Simulation summary

Crystal & System & Method & Remark & Quadrupole coupling C_Q of ¹¹⁵In [MHz] & Field-gradient asymmetry η \\
\hline
a-InGaZnO$_4$ (cooling rate 3 K/ps) & In atom (with a share of the trapped electrons; neighbours O at 2.16, 2.26 and 2.43 Å; nearest metal Zn at 2.92 Å; 3.52 Å from the defect) at interstitial H (charge -1; as a hydroxyl; nearest metals Ga at 2.4 Å, In at 2.7 Å, Ga at 2.7 Å, In at 2.9 Å and Ga at 3.2 Å) & LAK on r2SCAN geometries & such values missed their lab check, which had only other elements; a learned potential made the glass; it may ionize in a larger cell; metals trap two of the electrons, and in HSE06 such forms are almost never as stable as charge +1 & -299 & 0.49 \\